DFT-HSE06 predicts that Ba2 Ga6 O11 in Pnnm has a calculated band gap of 4.54 eV.
DFT-HSE06 gives Hg1 I2 O2 Pb2 in C2/m a calculated band gap of 2.61 eV.
DFT-HSE06 predicts that Cd7 Cs8 F48 In8 Re1 in Cm has a calculated band gap of 0.00 eV.
DFT-HSE06 predicts that B2 S4 Sr1 in P2₁/c has a calculated band gap of 3.83 eV.